Simulation summary

mBJ predicts that Hf₂ZrS₂Se₄ (C2/m) has a direction-averaged hole mass mh (harmonic mean) of 0.750 mₑ. HSE06 hybrid DFT predicts that cadmium hafnate (R-3) (+2.4% (10-10) biaxial strain, out-of-plane dimension fixed) has a computed minimum direct band gap of 4.357 eV, an E_strain of 14.69 meV/atom and an average in-plane stress (tensile positive) of 7.026 GPa. DFT (PBEsol) predicts that Na₂Te₅ (C2/m) (remark: without LO-TO splitting) has an ω_max(Γ) of 145 cm-1. PET-OMAD-S (machine-learned potential) predicts that KCuTe (P6₃/mmc) has a B0 of 31 GPa. TASK gives wurtzite zinc monoxide ((10-10) biaxial strain, ε = +0.8%) a computed minimum direct band gap of 2.006 eV. When unstrained ZnO (P63mc) is measured, the band gap is 3.2 eV (300 K). HSE06 hybrid DFT gives Al₄Ge (I4/m) a computed VBM–CBM gap of 0.00 eV. r²SCAN+D3(BJ) predicts that ordered Cs₀.₅K₀.₂₅Rb₀.₂₅AuSe (Imm2) has a CBM effective mass of 0.46 mₑ. DFT (PBEsol) gives ordered Sr₀.₅Ca₀.₅C₂N₂S₂ (C2) a static εr of 7.6. r²SCAN+D3(BJ) gives LuSbI₆ (C2) a V/N of 41.9 Å3/atom. DFT-LDA predicts that SrO2 (P42/mnm) has a formation energy per atom of -2.21 eV per atom. Experimentally, SrO2 (I4/mmm) has a formation enthalpy of -641.42 kJ/mol (298 K). r²SCAN+D3(BJ) gives zirconium disulphide (P6₃mc) a lowest optical-branch frequency at the BZ center (negative for an imaginary mode) of 24.10 cm-1. vdW-DF-cx gives Sr₂ZnGe₃ (Cm) (remark: doubtful: it includes the strain energy of another functional's geometry) a formation energy per atom of -0.52 eV per atom.